{"compound": "HfO2(-111) (monoclinic, fluorinated surface, 18.3 F/nm²)", "system": "ligand transfer F* + Ga(CH3)3 → CH3* + GaF(CH3)2, which hands CH3 to a top Hf atom (originally bonded to 5 F and 3 O), lateral cell area of 1.31 nm²", "method": "rev-vdW-DF2//r²SCAN+rVV10", "remark": "r2SCAN+rVV10 missed its lab check on barriers; a lower path may exist; a more strongly bound state lies off this path; the starting site has a lower form; the surface is metastable, as it has a lower form", "overall barrier including desorption (largest rise from any state to a later one) [eV]": 1.38}